Formula, Space group, Case, Theory, Remark, Work function [eV]
Cu5Ag (110) surface, #123, thickness t = 5.6 Å, r²SCAN, -, 4.6
Cu5AgPt4, -, "thin (101)-oriented layer, ~8 Å thick ({501} of the parent tetragonal lattice), outermost Cu replaced by Ru", HSE06, doubtful, 4.8
Mo2W4C3 (010) surface, #8, thickness t = 9.0 Å, r²SCAN, -, 4.6
CuLuSi (11-20) surface, #194, thickness t = 6.1 Å, r2SCAN+SOC, -, 4.4
Sn3Rh2RuMg3 (10-10) surface, #189, thickness t = 19.5 Å, PBEsol, -, 4.2
LaNi2Al5, Immm, "(010) surface, 10.5 Å film", HSE12s+SOC, -, 4.0
Ni2HfTe3 (001) surface, #12, thickness t = 14.2 Å, r²SCAN, -, 4.7
InZnHfSc (110) surface, #99, thickness t = 6.7 Å, PBEsol, -, 3.9
IrTaCa (100) surface, #129, thickness t = 6.7 Å, BEEF-vdW, -, 3.9
NiSeS (001) surface, #198, thickness t = 8.5 Å, PBEsol, -, 4.8
LaVNiP2, I-4m2, "(100) surface, 7.6 Å film", PBEsol, -, 3.8
HgRb2GeSe4, -, "thin (001)-oriented layer, ~14 Å thick, indexed on the ordered crystal's axes", PBEsol, -, 5.3
BiSn6Ni (110) surface, #12, thickness t = 17.1 Å, r2SCAN+rVV10, -, 4.3
ZrTa5Ru6, P2/m, "(001) surface, 13.6 Å film", r²SCAN, -, 4.6
HfY2P3 (110) surface, #139, thickness t = 13.6 Å, r²SCAN, -, 3.4
GaAu2Mg (10-10) surface, #194, thickness t = 11.4 Å, r²SCAN, -, 4.2
In3Y4Mg, -, "thin (100)-oriented layer, slab thickness ca. 10 Å, Miller indices {110} in the underlying cubic lattice, Ga substitution at the outermost In positions", HSE06, -, 3.6
LaMg3 (0001) surface, #194, thickness t = 5.2 Å, HSE06, -, 3.3
Y4C2Te, -, "thin (11-20)-oriented layer, roughly 7 angstroms thick, using the ordered phase's crystallographic axes, outermost tellurium atoms replaced by sulfur", HSE06, doubtful, 2.6
Sc5AuAl4, P4/mmm, "(110) surface, 4.8 Å film", PBEsol, -, 3.4
SnAuPd3, -, "thin (001)-oriented layer, ~9 Å thick, indexed on the ordered crystal's axes", mTASK, -, 4.4
FeSc2Mg (110) surface, #123, thickness t = 11.0 Å, MS1, -, 3.6
PtRu6Ta5 (001) surface, #71, thickness t = 12.7 Å, PBEsol, -, 4.8
tin arsenide, -, "thin (10-10)-oriented layer, roughly 10 angstroms thick", HSE06, -, 4.9